Computed values

r2SCAN+rVV10 predicts that an unsupported 8-cation-layer HfO2 (011) slab cleaved from the monoclinic P21/c phase (F substituted for O at 2 F per O, 2 O replaced per 37 Å² on each face) (remark: not checked against measurements) has an average net cation charge from Bader analysis in cation layer 1 from the surface, mean of both surfaces of 2.70 e, an average net cation charge from Bader analysis in cation layer 2 from the surface, mean of both surfaces of 2.67 e, an average net cation charge from Bader analysis in cation layer 3 from the surface, mean of both surfaces of 2.65 e and an average net cation charge from Bader analysis in cation layer 4 from the surface, mean of both surfaces of 2.65 e. r2SCAN+rVV10 predicts that a free-standing (110) film of 4 cation layers cut from tetragonal (P42/nmc) ZrO2 (indexed on a 3.6 × 3.6 × 5.2 Å cell, with 2 × (O replaced by 2 F) on each face per 26 Å² cell) (remark: not checked against measurements; the film left that phase as it relaxed, and what it became depends on the search) has an average net cation charge from Bader analysis in cation layer 1 from the surface, mean of both surfaces of 2.78 e and an average net cation charge from Bader analysis in cation layer 2 from the surface, mean of both surfaces of 2.68 e. r2SCAN+rVV10 predicts that a free-standing (001) film of 8 cation layers cut from polar orthorhombic (Pca21) Hf0.5Zr0.5O2 (polar axis c, Hf and Zr in alternate planes, with 2 H2O taken up on each face per 26 Å² cell, faces named by its polarization as cut) (remark: not checked against measurements; the film left that phase as it relaxed, and what it became depends on the search) has an average Bader charge on the cations of cation plane 1, counting from the surface with positive polarization charge of 2.69 e, an average Bader charge on the cations of cation plane 2, counting from the surface with positive polarization charge of 2.67 e, an average Bader charge on the cations of cation plane 3, counting from the surface with positive polarization charge of 2.66 e, an average Bader charge on the cations of cation plane 4, counting from the surface with positive polarization charge of 2.66 e, an average Bader charge on the cations of cation plane 5, counting from the surface with positive polarization charge of 2.66 e and an average Bader charge on the cations of cation plane 6, counting from the surface with positive polarization charge of 2.66 e.